Within SOGGA, a (110)-oriented Fe4GaTi3 surface in P4/mmm (8.2 Å film) is found to have a net magnetic moment μ of 0.34 Bohr magnetons per atom.
Within DFT-PBEsol, a (101)-oriented CoFe4Si surface in P4/mmm (10.6 Å film) is found to have a net magnetic moment μ of 1.73 Bohr magnetons per atom.
Within DFT-r2SCAN, a (110)-oriented MnMoNbTa surface in P4mm (6.6 Å film) (remark: doubtful: the cells may be in different spin or electronic states, so their differences needn't come from the stated change) is found to have a net magnetic moment μ of 0.57 Bohr magnetons per atom.
L10 CoNi was studied in r2SCAN+SOC, where its net magnetic moment μ equals 1.27 Bohr magnetons per atom. Experimentally, CoNi (Fm-3m) has a saturation moment per atom of 1.2 μB (extrapolated to 0 K and infinite field, magnetic induction).